Calculations on a loss peak (mostly the O-H stretch of OH bonded to Si; the lower in wavenumber of 2 such) in the infrared difference spectrum (after less before, reacting groups only, field normal to the surface, 20 cm-1 line width) of the step O-H* + SiHCl3 → O-SiHCl2* + HCl on amorphous SiO2 with 4.1 OH per nm² (1.5 nm² cell) with r2SCAN+rVV10 (remark: not checked against measurements; one small patch, and a learned potential made the glass; the product may have lower forms) yield an IR int. loss (normalized per cell, height-matched single line) of 5.3 km/mol.